Crystal, Symmetry, System, Theory, Result
D022 NbPd3(001) surface, "I4/mmm, no. 139", "NbPd termination above 2 Pd and, on the other side, 2 Pd termination above NbPd", DFT (r2SCAN), mean surface energy 2.18 J/m²; mean tensile surface stress averaged over directions 2.0 N/m
GaAl3N4(011) surface, "Pm, no. 6", "Al2N2 termination above GaAlN2 and, on the other side, GaAlN2 termination above Al2N2", DFT (r2SCAN), mean surface energy 2.27 J/m²; filled surface states above valence top 0.41 eV; empty surface states below conduction bottom 0.85 eV; mean tensile surface stress averaged over directions -1.7 N/m
PtSnSe, "Pca21, no. 29", N_Se, r2SCAN with HSE06 band edges, transition level above valence band (0/-1) 0.39 eV; transition level below conduction band (0/-1) 0.25 eV
carbon, "Fd-3m, no. 227", (Mg_C + V_C) complex, hybrid DFT (HSE06), binding energy (positive if they attract) (Mg_C(+1) + v_C(0) → Mg_C–v_C(+1)) 7.93 eV; binding energy (positive if they attract) (Mg_C(0) + v_C(0) → Mg_C–v_C(0)) 8.89 eV; binding energy (positive if they attract) (Mg_C(-1) + v_C(0) → Mg_C–v_C(-1)) 8.65 eV; binding energy (positive if they attract) (Mg_C(-1) + v_C(-1) → Mg_C–v_C(-2)) 7.82 eV
CaCu2Si2(101) surface, "I4/mmm, no. 139", Cu termination above Si, DFT (r2SCAN), work function 4.93 eV
gallium(III) antimonide, -, "Mg_i migration, +2 charge state", hybrid DFT (HSE06), migration barrier (in all three dimensions) 0.67 eV
Cu3PSe3S, Cm, "interstitial H, in the growth that favours it most", r2SCAN with HSE06 band edges, formation energy with Fermi level in mid gap 1.64 eV
alpha-tricalcium dinitride, -, "neutral V_Ca, Ca-rich limit", DFT (r2SCAN), unrelaxed formation energy 5.84 eV; change of net moment 2 μB